Simulation summary

DD-r2SCAN run on InGaZnO4 (P2/m, No. 10), defect pair of aluminum replacing gallium and an interstitial fluorine atom, with its cations ordered, net spin 3 μB at charge +2 and 2 μB at charge +1 (remark: the same atoms are lower as another defect) finished: configuration coordinate displacement ΔQ for the +2/+1 transition = 3.80 amu^½ Å, maximum ionic displacement between the +2 and +1 charge states = 0.29 Å
r2SCAN with HSE06 band edges + a polaron self-interaction correction run on InAl3As4 (P-43m, No. 215), lithium replacing aluminum, an ordered alloy (remark: not converged with the cell's size; may be too deep; a charge may not be stable) finished: double acceptor level (−/2−) above E_v = 0.75 eV, double acceptor level (−/2−) below E_c = 1.40 eV